Calculated properties

Within RPA@r²SCAN, B2W (space group No. 166) is found to have a formation energy of -0.32 eV per atom. Hf2Ti2PdCu (space group Cmm2) (2 + 2 superlattice) was studied in GGA-PBEsol, where its density of states within about 0.4 eV of the Fermi energy equals 0.678 states/eV per atom.